{"compound": "vacancy-compensated Sc-doped Pca2₁ Hf0.5Zr0.5O2, Sc on 6.25% of cation sites and vacancies on 1.56% of O sites", "system": "(111) film at +3% biaxial strain, one quasi-random Hf15Zr15Sc2O63 cell", "method": "DFT-LDA", "remark": "not checked against measurements", "average clamped static dielectric constant": 28.8, "εzz^S (static, z along the film normal)": 28.3, "average high-frequency dielectric constant ε∞": 5.26, "static dielectric constant along the long a axis at fixed strain": 22.0, "static relative permittivity εr along the b axis at constant strain": 29.9, "low-frequency dielectric constant along [001], the polar axis, at constant strain": 34.7}
{"compound": "vacancy-compensated Fe-doped Pca2₁ Hf0.5Zr0.5O2, Fe on 18.8% of cation sites and vacancies on 4.69% of O sites", "system": "stress-free, one quasi-random Hf13Zr13Fe6O61 cell, uniform polarization reversal through the tetragonal structure", "method": "r2SCAN+rVV10", "remark": "an electronic state is unsure; the tetragonal structure is no minimum here, so the path may pass by others", "mean anion displacement between the two polarization states, relative to the cations [Å]": 0.483, "path-averaged Z* per anion [e]": -1.94}
{"compound": "Si", "system": "defect pair of substitutional N and O at an interstitial site, charge -1, C1 symmetry, local vibrational mode: the highest of 4, an asymmetric Si-O-Si stretch", "method": "r2SCAN meta-GGA", "fraction of the mode's kinetic energy localized on the defect's O atom": 0.80, "fractional contribution to the mode kinetic energy from a Si neighbour 1.62 Å away from the O of the defect": 0.12, "fractional contribution to the mode kinetic energy from a Si neighbour 1.64 Å away from the O of the defect": 0.08, "angle between ⟨111⟩ and the displacement of the defect O atom [degrees]": 4}
{"compound": "periodic bulk crystal of LaCl3", "space_group": "P63/m", "system": "etch reaction LaCl3(s) + 3 Hacac(g) → La(acac)3(g) + 3 HCl(g)", "method": "rev-vdW-DF2//r2SCAN+rVV10", "remark": "only r2SCAN+rVV10 has a lab check's verdict", "overall reaction energy per removed atom [eV]": 2.40}